Computed values

According to transition-state theory on rev-vdW-DF2//r²SCAN+rVV10, bis(cyclopentadienyl)dimethylhafnium adsorbed on a full inhibitor layer of acetic acid (bound by AcOH + OH* → C2H3O2* + H2O; 3.4 per nm²), less one molecule per cell, on amorphous SiO2 with 4.1 OH/nm² (1.45 nm² cell, gas at 10 Pa) (remark: not checked against measurements; one patch of a glass that a learned potential made; the slab has a lower form; with estimated vibrations) has a log10 θ_mol,eq (fractional, non-reactive) at 250 °C of -8.1.